| crystal | case | theory | remark | saddle-point energy relative to the isolated reactants [eV] | activation energy E_a referenced to the adsorbed state [eV] | shift of the transition-state energy by the inhibitor, inhibited less uninhibited surface, each at its best site [eV] |
|---|---|---|---|---|---|---|
| amorphous SiO2 with 4.1 OH/nm² | reaction Mo(CO)6 → Mo(CO)5* + CO at a full inhibitor layer of CF3COOH (bound by CF3COOH + OH* → C2O2F3* + H2O; 3.4 per nm²), surface cell area 1.45 nm² | HSE06-D3(BJ)//r2SCAN+rVV10 | not checked against measurements; an unconfirmed saddle; one patch of a glass that a learned potential made; the slab has a lower form | 1.24 | 1.76 | 0.99 |